First-principles data

When KTl2NpCl8 (No. 10) is calculated with r2SCAN+rVV10, the states at Fermi level with spin-orbit coupling is 0.10 per eV per atom.

We ran r²SCAN on CaPd6Al12 (No. 166) and found that its reflectance (450 nm) is 59 %, its reflectance (550 nm) is 61 %, its reflectance (633 nm) is 59 % and its reflectance (650 nm) is 60 %.